Crystal  Symmetry  Method  Theoretical band gap [eV]
monoclinic BaBiO3  C2/m  MVS  0.78